Relaxed structures from a DFT study of a C vacancy near the interface of SiO2 on the polar faces of 4H-SiC (model 3)

They can include metastable forms and reference structures, such as a clean host or a free molecule. Learned potentials proposed many of the starting structures, and made any amorphous part.

A periodic cell (C90H8O62Si119, charge -1, net moment 1 μB), relaxed in r2SCAN:
279
Lattice="11.0972 0 0 -0.4268 11.089 0 -0.2774 0.1456 26.3739" pbc="T T T"
C 4.136 4.534 0.63
C 3.33 7.495 0.556
C 0.057 0.128 0.654
C 8 0.851 0.659
C 5.003 1.584 0.71
C 10.116 3.076 0.718
C 7.128 3.837 0.677
C 1.157 5.236 0.742
C 0.442 8.142 0.708
C 5.405 9.71 0.671
C 1.98 2.243 0.794
C 6.362 6.808 0.843
C 2.391 10.45 0.809
C 9.257 6.113 0.902
Si 10.322 9.445 1.112
Si 9.743 1.297 1.231
Si 6.712 2.096 1.323
Si 3.721 2.8 1.282
Si 0.717 3.523 1.349
Si 8.834 4.317 1.346
Si 5.869 5.052 1.333
Si 2.873 5.762 1.261
Si 5.021 7.996 1.308
Si 2.089 8.67 1.337
Si 4.14 10.944 1.292
Si -0.088 6.478 1.373
Si 1.613 0.574 1.6
Si 6.762 10.533 1.644
Si 7.988 7.347 1.656
C 7.721 9.294 2.504
C 9.687 1.189 3.137
C 10.262 9.326 3.098
C 6.694 2.115 3.2
C 3.705 2.762 3.191
C 0.729 3.465 3.234
C 8.868 4.163 3.23
C 5.847 4.982 3.219
C 2.889 5.715 3.175
C 5.015 7.936 3.204
C 2.087 8.638 3.225
C 4.09 10.9 3.198
C -0.061 6.414 3.252
C 1.588 0.524 3.384
C 8.047 6.987 3.44
Si 6.292 0.334 3.685
Si 8.861 10.457 3.654
Si 8.425 2.444 3.813
Si 5.408 3.273 3.836
Si 2.44 3.987 3.829
Si 4.582 6.213 3.835
Si 6.778 8.307 3.805
Si 3.309 1.041 3.885
Si 0.268 1.739 3.874
Si 10.562 4.7 3.861
Si 7.577 5.329 3.918
Si 1.63 6.927 3.857
Si 9.761 7.628 3.867
Si 3.76 9.174 3.853
Si 0.79 9.84 3.861
C 8.855 10.572 5.643
C 6.285 0.278 5.684
C 8.428 2.465 5.717
C 5.42 3.237 5.732
C 2.445 3.982 5.734
C 4.583 6.196 5.735
C 6.72 8.41 5.708
C 3.734 9.158 5.747
C 3.305 1.029 5.768
C 0.3 1.754 5.758
C 10.56 4.711 5.757
C 7.561 5.4 5.796
C 1.614 6.929 5.755
C 9.736 7.662 5.761
C 0.748 9.868 5.761
Si 9.693 1.216 6.318
Si 6.706 1.985 6.318
Si 8.007 7.164 6.337
Si 5.012 7.922 6.349
Si 7.143 10.133 6.295
Si 4.171 10.884 6.349
Si 1.591 0.52 6.371
Si 3.723 2.751 6.365
Si 0.741 3.48 6.37
Si 8.858 4.187 6.368
Si 5.848 4.95 6.372
Si 2.882 5.701 6.37
Si -0.092 6.436 6.38
Si 2.034 8.651 6.383
Si 10.132 9.384 6.363
C 9.704 1.234 8.22
C 6.713 1.992 8.218
C 8.868 4.208 8.248
C 8.008 7.174 8.236
C 5.007 7.912 8.247
C 7.151 10.117 8.217
C 4.156 10.87 8.248
C 1.592 0.523 8.277
C 3.721 2.748 8.251
C 0.751 3.48 8.266
C 5.846 4.958 8.254
C 2.874 5.699 8.266
C -0.095 6.445 8.275
C 2.026 8.653 8.282
C 10.136 9.393 8.273
Si 7.998 0.751 8.835
Si 7.146 3.722 8.83
Si 4.997 1.511 8.855
Si 2.029 2.251 8.904
Si 10.137 2.96 8.858
Si 4.14 4.464 8.89
Si 1.172 5.209 8.905
Si 9.292 5.95 8.869
Si 6.301 6.689 8.859
Si 3.3 7.418 8.906
Si 0.319 8.172 8.925
Si 8.433 8.893 8.889
Si 5.442 9.638 8.859
Si 2.451 10.379 8.895
Si 10.55 11.114 8.905
C 7.994 0.746 10.719
C 4.986 1.514 10.746
C 10.139 2.963 10.746
C 7.151 3.732 10.699
C 6.308 6.694 10.744
C 2.034 2.263 10.82
C 4.133 4.468 10.786
C 1.167 5.218 10.811
C 9.308 5.96 10.762
C 3.29 7.414 10.826
C 8.444 8.885 10.82
C 5.436 9.63 10.757
C 2.445 10.385 10.799
C 10.546 11.129 10.827
C 0.325 8.189 10.856
Si 6.714 1.998 11.272
Si 8.872 4.222 11.302
Si 5.865 4.965 11.304
Si 1.594 0.536 11.427
Si 9.657 1.266 11.413
Si 0.729 3.491 11.404
Si 8.014 7.14 11.427
Si 5.015 7.901 11.383
Si 7.146 10.118 11.375
Si 4.162 10.871 11.375
Si 3.75 2.756 11.457
Si 2.863 5.684 11.472
Si -0.096 6.458 11.455
Si 2.039 8.678 11.479
Si 10.136 9.417 11.502
C 6.708 1.983 13.086
C 8.899 4.24 13.131
C 5.848 4.973 13.124
C 1.594 0.574 13.317
C 9.604 1.285 13.345
C 0.7 3.505 13.29
C 5.019 7.869 13.266
C 7.13 10.099 13.26
C 4.179 10.871 13.263
C 3.782 2.767 13.444
C 2.859 5.665 13.444
C -0.071 6.475 13.383
C 8.017 7.098 13.364
C 2.07 8.71 13.422
C 10.141 9.449 13.48
Si 6.311 0.322 13.764
Si 0.228 1.782 13.836
Si 6.731 8.343 13.844
Si 3.35 1.011 13.907
Si 8.276 2.639 13.853
Si 5.639 3.285 13.884
Si 10.506 4.748 13.887
Si 7.529 5.251 13.879
Si 4.629 6.126 13.872
Si 2.381 3.901 14.037
Si 1.642 6.986 14.034
Si 9.706 7.671 14.014
Si 3.843 9.152 13.953
Si 8.764 10.655 14.001
Si 0.795 9.98 14.062
C 7.155 3.712 15.108
O 6.419 0.554 15.384
O 3.412 0.837 15.533
O 0.076 1.859 15.452
O 10.207 4.823 15.525
O 4.867 5.925 15.49
H 9.693 7.637 15.499
O 6.691 8.259 15.474
O 4.209 9.149 15.59
O 8.434 10.703 15.642
O 2.043 3.625 15.675
O 1.767 7.196 15.676
O 1.006 10.23 15.713
H 7.161 3.705 16.194
Si 1.003 2.637 16.516
Si 5.531 8.759 16.489
Si 7.081 11.123 16.458
Si 2.391 0.158 16.585
Si 10.515 4.879 17.11
Si 4.709 6.055 17.086
Si 1.867 6.753 17.229
O 1.691 1.433 17.331
O 6.277 9.963 17.283
O 7.849 1.226 17.482
O 0.004 3.423 17.518
O 0.591 5.872 17.51
O 3.172 5.854 17.483
O 5.178 7.554 17.507
O 2.726 10.535 17.807
O 5.52 4.917 17.876
O 9.336 5.481 18.05
O 1.855 7.85 18.42
Si 7.56 1.689 18.985
O 7.029 3.214 19.061
Si 5.739 4.164 19.29
O 10.553 7.629 19.445
Si 2.582 10.568 19.421
Si 9.642 6.268 19.467
O 6.469 0.724 19.712
O 4.47 3.25 19.723
Si 0.949 8.219 19.728
O 8.956 1.599 19.803
O 1.171 9.837 19.833
O 3.843 9.682 19.934
O 3.043 0.99 20.027
O 8.198 6.726 19.998
O 10.378 5.166 20.414
O 6.039 5.274 20.432
O 5.916 7.948 20.42
Si 3.803 2.212 20.791
Si 6.809 6.656 20.805
Si 4.811 8.972 21.016
O 1.411 7.639 21.18
Si 6.231 0.638 21.331
Si 9.014 1.658 21.414
O 4.949 1.534 21.714
O 2.836 3.044 21.779
O 5.601 10.182 21.769
O 9.498 3.109 21.882
Si 10.314 4.498 21.886
O 9.98 0.502 21.982
O 7.533 1.324 22.001
O 3.887 8.094 21.992
O 2.827 5.686 22.076
Si 2.538 7.268 22.29
O 7.149 6.662 22.39
O 0.666 4.242 22.521
Si 2.274 4.279 22.659
O 9.519 5.524 22.822
Si 8.204 6.134 23.496
Si 9.594 11.08 23.506
O 9.233 9.522 23.638
O 2.146 7.597 23.859
O 0.41 0.334 24.019
O 2.684 4.227 24.232
O 8.962 0.687 24.49
O 7.522 5.092 24.481
O 8.748 7.273 24.485
O 4.209 9.001 24.607
O 6.263 0.179 24.683
O 7.352 2.549 24.654
O 5.212 3.932 24.656
O 4.196 6.342 24.753
Si 8.41 8.796 24.839
O 6.807 8.937 24.804
Si 3.324 7.699 25.038
Si 3.93 4.778 25.14
Si 7.554 1.054 25.199
Si 6.733 3.911 25.212
Si 5.476 9.777 25.257
Si 0.91 0.553 25.526
O 1.46 2.097 25.727
O 1.769 10.624 25.738
H 4.709 1.717 25.987
H 9.88 3.261 25.994
H 0.826 5.359 26.017
H 0.252 8.179 25.992
H 6.235 6.954 26.134
H 8.926 6.317 26.191
O 8.851 9.232 26.336

A periodic cell (C90H8O62Si119), relaxed in r2SCAN:
279
Lattice="11.0972 0 0 -0.4268 11.089 0 -0.2774 0.1456 26.3739" pbc="T T T"
C 0.046 0.104 0.633
C 8.042 0.826 0.606
C 4.108 4.487 0.625
C 3.301 7.493 0.571
Si 10.113 9.408 0.626
C 5.018 1.529 0.714
C 10.123 3.035 0.74
C 7.119 3.763 0.687
C 0.367 8.124 0.707
C 5.488 9.671 0.667
C 1.966 2.195 0.783
C 1.143 5.228 0.762
C 9.264 6.003 0.83
C 6.31 6.715 0.795
C 2.401 10.415 0.811
C 8.409 8.972 1.076
Si 7.204 10.18 1.137
Si 9.783 1.263 1.231
Si 6.732 2.021 1.296
Si 3.71 2.751 1.268
Si 0.724 3.505 1.349
Si 8.833 4.263 1.328
Si 5.837 4.983 1.314
Si 2.861 5.746 1.262
Si 5.02 7.952 1.292
Si 2.011 8.658 1.343
Si 4.172 10.889 1.273
Si -0.123 6.47 1.382
Si 8.001 7.244 1.426
Si 1.589 0.517 1.59
C 9.713 1.248 3.176
C 6.742 1.964 3.194
C 3.72 2.744 3.188
C 0.735 3.489 3.243
C 8.84 4.229 3.229
C 5.852 4.955 3.211
C 2.88 5.727 3.182
C 5.008 7.951 3.202
C 2.025 8.654 3.243
C 4.17 10.859 3.195
C -0.114 6.452 3.266
C 7.99 7.206 3.309
C 10.157 9.39 3.326
C 1.601 0.522 3.39
Si 8.438 2.491 3.84
Si 5.43 3.223 3.834
Si 2.451 3.993 3.838
Si 4.577 6.197 3.842
Si 6.293 0.245 3.871
Si 3.329 1.029 3.887
Si 0.316 1.776 3.905
Si 10.554 4.732 3.872
Si 7.558 5.456 3.879
Si 1.594 6.938 3.871
Si 9.722 7.711 3.899
Si 6.691 8.384 3.924
Si 3.714 9.152 3.864
Si 0.721 9.86 3.918
Si 9.032 10.636 3.915
C 8.43 2.494 5.74
C 5.437 3.233 5.731
C 2.454 3.985 5.743
C 4.579 6.201 5.74
C 6.294 0.269 5.753
C 3.318 1.026 5.774
C 0.311 1.767 5.787
C 10.562 4.721 5.769
C 7.564 5.448 5.767
C 1.601 6.937 5.771
C 9.708 7.665 5.802
C 6.708 8.413 5.784
C 3.727 9.154 5.762
C 0.763 9.886 5.819
C 8.849 10.637 5.78
Si 1.601 0.527 6.412
Si 9.703 1.277 6.4
Si 6.72 2.007 6.362
Si 3.731 2.754 6.378
Si 0.748 3.497 6.395
Si 8.857 4.225 6.377
Si 5.854 4.963 6.371
Si 2.874 5.707 6.387
Si -0.105 6.446 6.407
Si 8.009 7.172 6.397
Si 4.99 7.918 6.395
Si 2.025 8.655 6.42
Si 10.145 9.386 6.414
Si 7.148 10.135 6.401
Si 4.153 10.871 6.393
C 6.712 1.999 8.243
C 1.593 0.538 8.308
C 9.706 1.264 8.273
C 3.722 2.754 8.261
C 0.751 3.495 8.286
C 8.862 4.229 8.257
C 5.849 4.966 8.254
C 2.871 5.707 8.279
C -0.099 6.455 8.299
C 8 7.184 8.277
C 4.996 7.915 8.279
C 2.023 8.656 8.312
C 10.134 9.403 8.313
C 7.147 10.124 8.279
C 4.152 10.873 8.274
Si 7.999 0.766 8.882
Si 4.992 1.519 8.884
Si 2.028 2.265 8.933
Si 10.137 2.987 8.895
Si 7.145 3.736 8.854
Si 4.139 4.471 8.904
Si 1.17 5.221 8.931
Si 9.29 5.961 8.903
Si 6.295 6.694 8.89
Si 3.291 7.421 8.941
Si 8.436 8.897 8.94
Si 5.432 9.64 8.902
Si 2.442 10.384 8.929
Si 10.552 11.128 8.945
Si 0.317 8.178 8.962
C 7.147 3.739 10.716
C 7.989 0.755 10.752
C 4.98 1.52 10.767
C 2.03 2.274 10.842
C 10.135 2.978 10.773
C 4.13 4.474 10.797
C 1.162 5.226 10.831
C 9.303 5.967 10.789
C 6.302 6.699 10.767
C 5.427 9.635 10.784
C 2.437 10.391 10.823
C 3.283 7.418 10.85
C 0.32 8.195 10.884
C 8.441 8.889 10.852
C 10.541 11.139 10.857
Si 6.707 2.007 11.301
Si 8.866 4.231 11.334
Si 5.859 4.97 11.327
Si 9.653 1.278 11.447
Si 0.725 3.502 11.433
Si 5.007 7.904 11.411
Si 7.14 10.122 11.404
Si 4.152 10.876 11.402
Si 1.59 0.546 11.456
Si 3.746 2.765 11.483
Si 2.857 5.688 11.495
Si -0.1 6.464 11.486
Si 8.008 7.144 11.459
Si 2.033 8.684 11.51
Si 10.134 9.424 11.537
C 6.699 1.987 13.111
C 5.84 4.976 13.143
C 8.89 4.244 13.156
C 1.588 0.581 13.34
C 0.693 3.51 13.313
C 5.011 7.873 13.283
C 7.123 10.1 13.276
C 4.167 10.872 13.281
C 9.597 1.29 13.372
C -0.078 6.479 13.408
C 8.011 7.101 13.387
C 2.063 8.714 13.445
C 3.776 2.773 13.461
C 2.85 5.669 13.454
C 10.136 9.453 13.503
Si 6.298 0.319 13.774
Si 3.343 1.017 13.929
Si 0.222 1.789 13.865
Si 8.267 2.643 13.881
Si 5.631 3.289 13.91
Si 10.497 4.752 13.914
Si 7.519 5.255 13.905
Si 4.617 6.131 13.882
Si 6.722 8.344 13.866
Si 9.699 7.675 14.041
Si 3.835 9.153 13.98
Si 8.757 10.655 14.02
Si 2.374 3.907 14.061
Si 1.637 6.99 14.058
Si 0.79 9.986 14.089
C 7.145 3.717 15.13
O 6.385 0.52 15.389
O 0.071 1.87 15.478
O 10.195 4.823 15.546
O 4.838 5.933 15.492
H 9.685 7.643 15.524
O 6.682 8.251 15.491
O 3.407 0.847 15.551
O 4.201 9.137 15.613
O 2.038 3.634 15.695
O 1.77 7.199 15.694
O 1.001 10.24 15.734
O 8.42 10.685 15.652
H 7.15 3.709 16.215
Si 1 2.648 16.544
Si 5.522 8.74 16.514
Si 7.058 11.1 16.456
Si 2.388 0.169 16.608
Si 10.505 4.889 17.133
Si 4.692 6.037 17.089
Si 1.859 6.762 17.252
O 6.271 9.946 17.302
O 7.803 1.244 17.423
O 1.69 1.444 17.355
O 0.002 3.437 17.543
O 0.574 5.891 17.52
O 3.159 5.855 17.507
O 5.182 7.527 17.524
O 5.503 4.854 17.807
O 2.733 10.544 17.818
O 9.323 5.495 18.065
O 1.845 7.862 18.437
Si 7.538 1.662 18.938
O 7.022 3.189 19.052
Si 5.718 4.127 19.233
O 10.517 7.697 19.414
Si 2.58 10.563 19.43
Si 9.639 6.317 19.461
O 6.458 0.689 19.672
O 8.959 1.524 19.694
O 4.452 3.219 19.674
Si 0.919 8.252 19.727
O 1.153 9.865 19.828
O 3.821 9.644 19.929
O 8.188 6.725 20.013
O 3.067 0.968 20.064
O 5.985 5.27 20.339
O 10.452 5.279 20.415
O 5.901 7.936 20.431
Si 3.835 2.204 20.789
Si 6.771 6.618 20.764
Si 4.787 8.951 21.019
O 1.37 7.674 21.187
Si 6.26 0.612 21.295
Si 9.048 1.679 21.292
O 9.376 3.199 21.642
O 5.022 1.567 21.695
O 2.883 3.044 21.782
Si 10.309 4.487 21.814
O 5.565 10.174 21.767
O 10.185 0.747 21.915
O 7.614 1.229 21.933
O 3.864 8.073 22.001
O 2.738 5.686 22.087
Si 2.492 7.277 22.288
O 7.062 6.497 22.353
O 0.635 4.129 22.473
Si 2.239 4.249 22.64
O 9.495 5.407 22.833
O 8.934 9.642 22.982
Si 9.604 11.087 23.332
Si 8.169 6.052 23.432
O 2.122 7.617 23.867
O 0.404 0.203 23.987
O 2.654 4.199 24.221
O 8.765 7.3 24.223
Si 8.466 8.854 24.336
O 8.989 0.693 24.37
O 7.367 2.56 24.615
O 7.511 5.132 24.562
O 4.231 8.969 24.624
O 6.281 0.178 24.669
O 5.202 3.919 24.663
O 6.874 8.955 24.672
O 4.148 6.318 24.762
Si 3.296 7.688 25.036
Si 7.605 1.054 25.102
Si 3.896 4.748 25.125
Si 6.725 3.898 25.208
Si 5.536 9.74 25.178
O 9.549 9.444 25.347
Si 0.885 0.514 25.485
O 1.448 2.062 25.709
O 1.769 10.605 25.746
H 4.729 1.661 25.99
H 9.885 3.216 26.015
H 0.802 5.365 26.037
H 0.272 8.062 26.016
H 8.988 6.2 26.113
H 6.114 6.865 26.075

A periodic cell (C90H8O62Si119, charge -3, net moment 1 μB), relaxed in r2SCAN:
279
Lattice="11.0972 0 0 -0.4268 11.089 0 -0.2774 0.1456 26.3739" pbc="T T T"
C 7.982 0.884 0.602
C 4.089 4.516 0.624
C 3.275 7.521 0.578
C -0.009 0.128 0.679
C 4.981 1.563 0.699
C 10.089 3.054 0.75
C 7.094 3.823 0.663
C 5.41 9.717 0.653
C 1.934 2.209 0.782
C 1.126 5.239 0.766
C 9.235 6.056 0.843
C 6.289 6.761 0.806
C 0.314 8.156 0.761
C 2.342 10.434 0.809
Si 10.017 9.436 0.866
Si 9.713 1.274 1.261
Si 6.699 2.087 1.286
Si 3.679 2.775 1.266
Si 8.812 4.298 1.332
Si 5.824 5.033 1.319
Si 2.845 5.774 1.269
Si 5.014 8.01 1.315
C 8.252 9.094 1.252
Si 4.104 10.916 1.257
Si 0.694 3.512 1.354
Si -0.138 6.481 1.395
Si 1.981 8.678 1.365
Si 7.015 10.341 1.408
Si 7.968 7.312 1.488
Si 1.546 0.54 1.608
C 9.627 1.149 3.184
C 6.69 2.075 3.169
C 3.698 2.767 3.179
C 0.716 3.459 3.243
C 8.846 4.196 3.226
C 5.85 4.991 3.209
C 2.905 5.746 3.183
C 5.106 8.03 3.214
C 4.097 10.906 3.166
C -0.076 6.414 3.272
C 8.048 7.115 3.342
C 2.066 8.651 3.252
C 10.229 9.339 3.282
C 1.576 0.52 3.4
Si 6.319 0.265 3.618
Si 8.412 2.457 3.817
Si 5.412 3.266 3.82
Si 2.441 3.998 3.83
Si 4.624 6.263 3.834
Si 3.763 9.183 3.846
Si 3.305 1.044 3.873
Si 0.248 1.721 3.896
Si 10.554 4.707 3.868
Si 7.578 5.428 3.884
Si 1.619 6.939 3.868
Si 9.767 7.668 3.884
Si 6.945 8.501 3.927
Si 0.745 9.843 3.922
Si 8.845 10.381 3.869
C 6.327 0.25 5.647
C 8.437 2.476 5.725
C 5.436 3.234 5.72
C 2.456 3.985 5.737
C 4.595 6.202 5.736
C 3.752 9.152 5.75
C 3.327 1.028 5.762
C 0.312 1.755 5.782
C 10.567 4.709 5.767
C 7.576 5.425 5.775
C 1.617 6.932 5.77
C 9.732 7.653 5.797
C 6.741 8.387 5.805
C 0.783 9.878 5.819
C 8.884 10.605 5.784
Si 6.724 1.977 6.308
Si 4.195 10.875 6.336
Si 1.613 0.522 6.394
Si 9.709 1.24 6.373
Si 3.738 2.753 6.364
Si 0.75 3.483 6.382
Si 8.862 4.2 6.368
Si 5.865 4.955 6.363
Si 2.892 5.705 6.375
Si -0.092 6.436 6.398
Si 8.023 7.158 6.392
Si 5.029 7.918 6.375
Si 2.052 8.654 6.404
Si 10.161 9.381 6.403
Si 7.168 10.124 6.361
C 6.721 1.99 8.215
C 4.172 10.87 8.241
C 1.608 0.532 8.295
C 9.718 1.257 8.261
C 3.733 2.752 8.253
C 0.76 3.485 8.28
C 8.875 4.215 8.253
C 5.861 4.959 8.25
C 2.889 5.698 8.275
C -0.083 6.443 8.295
C 8.022 7.17 8.278
C 5.011 7.908 8.271
C 2.042 8.648 8.302
C 10.157 9.392 8.303
C 7.155 10.124 8.257
Si 7.157 3.726 8.843
Si 8.009 0.759 8.856
Si 5.006 1.51 8.858
Si 2.041 2.257 8.918
Si 10.144 2.977 8.89
Si 4.159 4.466 8.903
Si 1.185 5.211 8.92
Si 9.304 5.945 8.902
Si 6.31 6.685 8.884
Si 3.31 7.415 8.928
Si 0.334 8.169 8.947
Si 8.45 8.898 8.909
Si 5.449 9.635 8.877
Si 2.463 10.378 8.902
Si 10.564 11.12 8.924
C 8.003 0.753 10.728
C 4.991 1.509 10.746
C 7.161 3.733 10.713
C 2.043 2.266 10.829
C 10.142 2.977 10.777
C 4.154 4.468 10.803
C 1.178 5.217 10.823
C 9.317 5.953 10.788
C 6.316 6.687 10.763
C 3.297 7.409 10.842
C 8.458 8.897 10.808
C 5.441 9.627 10.767
C 2.453 10.381 10.806
C -0.539 11.133 10.837
C 0.335 8.185 10.874
Si 6.72 1.999 11.279
Si 1.603 0.536 11.435
Si 9.666 1.27 11.43
Si 0.737 3.492 11.422
Si 8.867 4.227 11.372
Si 5.889 4.96 11.363
Si 8.027 7.156 11.437
Si 5.026 7.893 11.396
Si 7.159 10.12 11.373
Si 4.168 10.866 11.38
Si 3.76 2.755 11.471
Si 2.873 5.677 11.486
Si -0.092 6.452 11.475
Si 2.047 8.672 11.494
Si 10.144 9.418 11.509
C 6.708 1.969 13.077
C 8.891 4.233 13.204
C 5.867 4.957 13.185
C 7.137 10.102 13.247
C 1.602 0.567 13.325
C 9.614 1.274 13.346
C 0.711 3.499 13.304
C 8.036 7.146 13.301
C 5.027 7.864 13.272
C 4.178 10.857 13.264
C 3.784 2.754 13.44
C 2.86 5.659 13.447
C -0.069 6.47 13.395
C 2.077 8.699 13.441
C 10.155 9.447 13.484
Si 6.313 0.31 13.745
Si 0.23 1.777 13.839
Si 6.755 8.339 13.816
Si 3.356 1.005 13.902
Si 8.257 2.615 13.904
Si 5.656 3.253 13.931
Si 10.508 4.74 13.902
Si 4.637 6.115 13.87
Si 2.392 3.891 14.038
Si 1.64 6.971 14.044
Si 9.688 7.668 13.995
Si 3.854 9.138 13.962
Si 8.773 10.649 13.986
Si 7.538 5.263 14.073
Si 0.799 9.973 14.064
C 7.116 3.531 15.162
O 6.378 0.461 15.371
O 3.418 0.833 15.533
O 0.088 1.854 15.461
O 4.789 5.941 15.496
H 9.662 7.623 15.482
O 6.71 8.271 15.452
O 10.3 4.816 15.553
O 4.211 9.117 15.607
O 8.44 10.689 15.631
O 2.062 3.617 15.688
O 1.755 7.157 15.696
O 1.012 10.223 15.722
H 7.142 3.598 16.241
Si 7.073 11.088 16.426
Si 1.016 2.634 16.52
Si 5.556 8.736 16.479
Si 2.399 0.156 16.58
Si 10.551 4.871 17.135
Si 4.713 6.048 17.084
O 1.7 1.426 17.339
Si 1.873 6.755 17.255
O 6.301 9.932 17.292
O 7.808 1.216 17.427
O 0.028 3.409 17.547
O 5.236 7.527 17.51
O 0.622 5.852 17.593
O 3.19 5.891 17.558
O 5.515 4.86 17.811
O 2.743 10.544 17.807
O 9.354 5.484 18.051
O 1.835 7.888 18.415
Si 7.537 1.649 18.931
O 7.026 3.179 19.051
Si 5.731 4.131 19.23
Si 9.651 6.31 19.442
O 10.522 7.697 19.414
Si 2.579 10.572 19.414
O 6.445 0.691 19.673
O 8.951 1.519 19.706
O 4.462 3.228 19.682
Si 0.925 8.26 19.716
O 1.151 9.876 19.818
O 3.815 9.655 19.932
O 3.059 0.982 20.046
O 8.193 6.725 19.976
O 6.008 5.269 20.344
O 10.45 5.271 20.408
O 5.904 7.939 20.408
Si 3.826 2.212 20.786
Si 6.787 6.63 20.752
Si 4.79 8.95 21.009
O 1.382 7.686 21.173
Si 6.247 0.614 21.297
Si 9.034 1.676 21.307
O 4.996 1.553 21.695
O 9.383 3.195 21.652
O 2.874 3.058 21.773
Si 10.304 4.494 21.817
O 5.571 10.171 21.752
O 10.138 0.71 21.932
O 7.586 1.258 21.929
O 3.872 8.06 21.979
O 2.722 5.695 22.084
O 7.092 6.544 22.334
Si 2.491 7.288 22.295
O 0.63 4.131 22.468
Si 2.234 4.258 22.651
O 9.502 5.443 22.812
O 8.886 9.644 23.091
Si 8.181 6.09 23.437
Si 9.549 11.095 23.383
O 2.108 7.651 23.853
O 0.354 0.19 24.014
O 2.639 4.208 24.224
O 8.775 7.319 24.246
O 8.959 0.766 24.379
O 7.511 5.13 24.513
Si 8.43 8.864 24.466
O 6.286 0.161 24.645
O 7.29 2.57 24.595
O 5.181 3.98 24.636
O 4.217 8.988 24.604
O 4.103 6.347 24.749
O 6.831 8.912 24.746
Si 7.564 1.077 25.137
Si 3.877 4.782 25.141
Si 3.276 7.729 25.055
Si 6.701 3.927 25.199
Si 5.512 9.754 25.231
Si 0.811 0.487 25.53
O 9.439 9.464 25.52
O 1.408 2.034 25.714
O 1.693 10.574 25.747
H 4.694 1.697 25.975
H 9.854 3.201 26.024
H 0.795 5.371 26.041
H 8.974 6.244 26.127
H 6.124 6.916 26.091
H 0.178 8.142 26.056
